Computed values

Within DD-PBE0 on HSE06 geometries, the Mn_i defect in diamond-cubic Ge (at the measured lattice, charge +2, spin 5/2, about Td symmetry, nucleus: Ge with 4 Ge at 2.45 to 2.53 Å and 1 Mn at 2.88 Å, 2.88 Å from the atom with the most spin, mean of 6 alike) (remark: the isotropic part lacks core polarization) is found to have a ⁷³Ge isotropic HF parameter a of -2.37 MHz and a ⁷³Ge axial hyperfine parameter b (defined by A∥ = a + 2b) of -0.50 MHz.